Simulation summary

1. Na2SrAs2 [I4/mmm]: DFT-r2SCAN formation energy -0.77 eV per atom
2. NiMnSe2 [Pna21]: DFT-r2SCAN formation energy -0.56 eV per atom
3. wurtzite-derived BeSiN2: DFT-HSE06 formation energy -1.31 eV per atom
4. YCa2I6 [P2/m, monoclinic]: r2SCAN+rVV10 formation energy -1.70 eV per atom